Q: What does DFT-r2SCAN give for the (001) surface plane of pyrite-type NiAs$_2$ (Pa-3, no. 205) (8.7-Å-thick slab)?
A: The density of states within about 0.2 eV of the Fermi energy is 0.352 states/eV per atom.